Computed values

With a dielectric-dependent hybrid+SOC, we obtain for β-Al1.5Ga0.5O3/β-Al1.25Ga0.75O3 on β-Al0.75Ga1.25O3(−201) (remark: this method failed a lab check: barrier for holes) a valence band offset (β-Al₁.₅Ga₀.₅O₃ relative to β-Al₁.₂₅Ga₀.₇₅O₃) of -0.106 eV.